[LAK on r2SCAN geometries] amorphous oxide with a metal composition of In:Ga:Zn = 3:2:1, O atom (bonded to 3 In and 1 Ga; 2.95 Å from the defect) at an O vacancy holding two H (charge 0; as two H on metals; the missing O was bonded to 3 In and 1 Ga; nearest metals In at 2.1 Å, Ga at 2.2 Å, In at 2.4 Å, In at 2.4 Å and Ga at 3.7 Å) (remark: such values missed their lab check; a learned potential made the glass): ¹⁷O quadrupolar coupling constant C_Q = 4.61 MHz
[LAK on r2SCAN geometries] amorphous In-Ga-Zn oxide (In:Ga:Zn = 1:3:2), O atom (bonded to 1 In, 1 Ga and 1 Zn; 3.52 Å from the defect) at an O vacancy with one H 2.6 Å away (charge -1; as H on metal; the missing O was bonded to 1 Ga and 3 Zn; the metals nearest to the vacant site are Ga at 1.5 Å, Zn at 1.7 Å, Zn at 1.8 Å, Zn at 3.0 Å and Ga at 3.3 Å) (remark: such values missed their lab check; a learned potential made the glass; metals trap two of the electrons, and in HSE06 such forms are almost never as stable as charge +1): ¹⁷O quadrupolar coupling constant C_Q = 4.81 MHz
[r2SCAN meta-GGA] a-InZnO (In:Zn = 1:1), O atom (bonded to 3 In and 1 Zn; 3.45 Å from the defect) at an O vacancy (charge +2; the missing O was bonded to 2 In and 2 Zn; nearest metals In at 2.2 Å, Zn at 2.3 Å, Zn at 2.5 Å, In at 2.7 Å and Zn at 2.9 Å) (remark: such values missed their lab check; a learned potential made the glass; includes a lasting rearrangement of the glass): ¹⁷O quadrupolar coupling constant C_Q = -0.97 MHz, η (EFG) = 0.59
[r2SCAN meta-GGA] a-InGaO (In:Ga = 3:1), O atom (of a hydroxyl; neighbours Ga at 1.95 Å (which has 6 O), In at 2.18 Å (6 O); H at 0.984 Å; 0.98 Å from the defect) at two interstitial H from a split H2 (charge 0; as one H on metal and a hydroxyl; the metals nearest to either H are In at 1.9 Å, In at 2.4 Å, Ga at 2.4 Å, In at 2.5 Å and In at 2.9 Å) (remark: such values missed their lab check; a learned potential made the glass): ¹⁷O quadrupolar coupling constant C_Q = 6.16 MHz, η (EFG) = 0.72